Computed values

ordered Sr0.5Ba0.5HfO3 [P4/mmm, no. 123], +1.6% biaxial strain in the (110) plane, other dimensions held by PBE => E(ε) − E(0) 8.088 meV atom⁻¹, mean in-plane stress (negative in compression) 5.680 GPa
Mo4SSe7 [P3m1], -1.5% biaxial strain in the (0001) plane, other dimensions held by PET-OMat-S+D3(BJ) (machine-learned potential) => E(ε) − E(0) 6.268 meV atom⁻¹, mean in-plane stress (negative in compression) -3.555 GPa
ScTaCl8 [P2], +4.5% shear strain between [010] and [100] by LDA => E(ε) − E(0) 1.977 meV atom⁻¹, τ_shear 0.614 GPa
ordered Ge0.25Si0.75O2 [Immm, no. 71], +3% biaxial strain in the (010) plane by PET-OMat-S (machine-learned potential) => E(ε) − E(0) 30.52 meV atom⁻¹, mean in-plane stress (negative in compression) 17.98 GPa
Ti2TaMoAl12 [P4/mmm], +4.5% shear strain between [110] and [001] by EAM (force field) (remark: doubtful: it relaxed to a cell whose proportions differ from the given one's by over 8%) => E(ε) − E(0) 3.196 meV atom⁻¹, τ_shear 1.346 GPa
anti-Ruddlesden-Popper Ca4Sb2O [I4/mmm], -3% biaxial strain in the (001) plane, other dimensions held by PBE+D4 => E(ε) − E(0) 20.64 meV atom⁻¹, mean in-plane stress (negative in compression) -4.724 GPa
LaHg2 [P6/mmm], -2% biaxial strain in the (0001) plane by PBEsol (remark: doubtful) => E(ε) − E(0) 7.472 meV atom⁻¹
NiCuAl2 [P4/mmm, no. 123], -3% biaxial strain in the (110) plane by MACE-MPA-0 (machine-learned potential) => E(ε) − E(0) 21.34 meV atom⁻¹, mean in-plane stress (negative in compression) -9.772 GPa